DFT results

[GGA-PBEsol] FeCrSi2 [P2_1, no. 4], under uniaxial strain of +1.5% in the [100] direction: length of lattice vector a = 4.561 Å, unit cell dimension b = 4.439 Å, c lattice constant = 4.475 Å, ρ = 6.014 g/cc, ⟨dNN⟩ = 2.278 Å, shortest Si–X distance (X in the first shell) = 2.236 Å